DFT results

rev-vdW-DF2//r2SCAN+rVV10 run on bare molybdenum(110), tricarbonyl(trimethylenemethane)ruthenium adsorbed on a full inhibitor layer of pyridine (bound by pyridine → C5H4N* + ½ H2; 4.6 per nm²), 1.54 nm² surface unit cell (remark: not checked against measurements) finished: molecular adsorption energy (negative if bound) = -0.42 eV
rev-vdW-DF2//r2SCAN+rVV10 run on bare ruthenium(0001), benzotriazole adsorbed, 1.01 nm² surface unit cell (remark: this method missed its lab check on desorption) finished: molecular adsorption energy (negative if bound) = -2.73 eV
r2SCAN+rVV10 run on hydroxylated m-ZrO₂(1̄11), bridging OH coverage 4.5 nm⁻², tricarbonyl(trimethylenemethane)ruthenium adsorbed on a full inhibitor layer of (dimethylamino)trimethylsilane (bound by SiMe3(NMe2) + H* → SiC3H9* + C2H7N; 3.0 per nm²), 1.33 nm² surface unit cell (remark: not checked against measurements) finished: molecular adsorption energy (negative if bound) = -0.46 eV
r2SCAN+rVV10 run on Si(100)-2×1:Cl, with a single Cl on every dimer atom, SiCl4 adsorbed, 1.18 nm² surface unit cell (remark: not checked against measurements) finished: molecular adsorption energy (negative if bound) = -0.28 eV